Simulation summary

With r²SCAN with HSE06 band edges, we obtain for an O vacancy defect (VO) in La2MoO6 in I41/acd, tetragonal (16e site (0.24, 0, 0.25)) (remark: further charges may be stable) a 300 K emission peak width (FWHM) for capture of a VBM hole by the +1 charge state of 0.65 eV.